triclinic cesium plutonium sulfide Cs3PuS3 (No. 2) was studied in r²SCAN+rVV10, where its formation energy equals -1.57 eV/atom.
Within DFT-r2SCAN, monoclinic radium gadolinium silver sulfide Ra2GdAg5S6 (No. 12) is found to have a formation energy of -1.20 eV/atom.
CrIr (Cmmm) was studied in DFT-r2SCAN, where its formation energy equals -0.25 eV/atom.
Within DFT-r2SCAN, trigonal Sc-Zr-Zn compound Sc3ZrZn8 (No. 156) is found to have a formation energy of -0.37 eV/atom.
Within r²SCAN+rVV10, monoclinic rubidium aluminum thorium telluride RbAlThTe4 (No. 11) is found to have a formation energy of -1.13 eV/atom.
Within DFT-r2SCAN, monoclinic magnesium gold germanide MgAu4Ge (No. 15) is found to have a formation energy of -0.18 eV/atom.
Within DFT-r2SCAN, cubic Ra2LaSbO6 (No. 225) is found to have a formation energy of -2.81 eV/atom.
Sr2CaInO (P4/mmm) was studied in r²SCAN+rVV10, where its formation energy equals -1.53 eV/atom.
Within r²SCAN+U, orthorhombic cesium copper aluminum fluoride CsCuAlF6 (No. 62) is found to have a formation energy of -3.10 eV/atom.
Within DFT-r2SCAN, Ti2Ni2Sn (P42/mnm) is found to have a formation energy of -0.50 eV/atom.
trigonal lithium uranium iodide Li2UI6 (No. 162) was studied in r²SCAN+rVV10, where its formation energy equals -1.22 eV/atom.
Within DFT-r2SCAN, rhombohedral Rh-Cu-Sn compound Rh2CuSn4 (No. 166) is found to have a formation energy of -0.29 eV/atom.
monoclinic La2Ti2O5Se2 (No. 12) was studied in DFT-r2SCAN, where its formation energy equals -3.10 eV/atom.
Within r²SCAN+rVV10, monoclinic titanium telluride Ti5Te8 (No. 12) is found to have a formation energy of -0.87 eV/atom.
Mn3Co (P-1) was studied in DFT-r2SCAN, where its formation energy equals -0.07 eV/atom.
rhombohedral cesium dysprosium zirconium sulfide Cs3Dy3ZrS8 (No. 166) was studied in r²SCAN+rVV10, where its formation energy equals -2.12 eV/atom.